First-principles data

Crystal; Space group; Theory; Formation energy [eV/atom]
tetragonal GdSrNa2F8; I-4m2; DFT (r2SCAN); -3.47
SrPaMoO6; P-31c; DFT (r2SCAN); -3.03
orthorhombic Au2Pt3Ca8; Cmmm; DFT (r2SCAN); -0.78
monoclinic TaRu3Ca2Ba6O18; Cm; DFT (r2SCAN); -2.61
LiLaZn2H8; P-3; DFT (r2SCAN); -0.28
orthorhombic FrVO5P; P212121; r²SCAN+U; -2.54
monoclinic UCs4Cl7; C2/m; r²SCAN+U; -2.25
tetragonal Al2ZnY3; P4/mmm; DFT (r2SCAN); -0.43
orthorhombic MnK5Cl8; Cmmm; r²SCAN+U+rVV10; -1.94
orthorhombic GaMnSr2Se5; Cmc21; r²SCAN+rVV10; -1.43
triclinic MnMgP2O7; P-1; r²SCAN+U; -2.63
cubic Re6La4O19; I23; DFT (r2SCAN); -2.47
monoclinic MnCuTlTeSe2; P21/m; DFT (r2SCAN); -0.45
tetragonal SnMgSr; P4/nmm; DFT (r2SCAN); -0.67
Sm2EuBeO5; P21/c; DFT (r2SCAN); -3.44
C9H14N2O2S; P-1; r²SCAN+rVV10; -0.26
orthorhombic Ga5PtTi6; Immm; DFT (r2SCAN); -0.61
tetragonal CdTl2I2Cl2; I4/mmm; r²SCAN+rVV10; -1.03
triclinic Ag2RbAsCl8; P-1; r²SCAN+rVV10; -0.92
orthorhombic In5Rh2La; Immm; DFT (r2SCAN); -0.55
triclinic C32H36Al2Cl2CrN2S2; P-1; r²SCAN+rVV10; -0.10
triclinic SnRb2Se2S; P-1; r²SCAN+rVV10; -1.08
cubic ZnNi2Ta; Fm-3m; DFT (r2SCAN); -0.26
HfB2O5; P21/c; DFT (r2SCAN); -3.04
tetragonal Mn5Mo2SiB2; P4/mbm; DFT (r2SCAN); -0.19
tetragonal Rh4AsP; P4/mmm; DFT (r2SCAN); -0.67
PdAl2; Fm-3m; DFT (r2SCAN); -0.63
monoclinic C19H18O3; Cc; r²SCAN+rVV10; -0.14
triclinic CoRaF6; P-1; r²SCAN+U; -2.77
cubic CuNiCoGe; F-43m; DFT (r2SCAN); -0.08
RaCeBr4; C2/c; r²SCAN+U; -2.29
CsK2AcI6; R3; r²SCAN+rVV10; -1.72